DFT results

crystal & symmetry & method & shear modulus [GPa] & Young's modulus [GPa] \\
\hline
Mo3Ge2N2 & P-6m2 & DFT (r2SCAN) & 120 & 308 \\
GaZnSbTe & Pmm2 & r2SCAN+rVV10 & 29 & 75 \\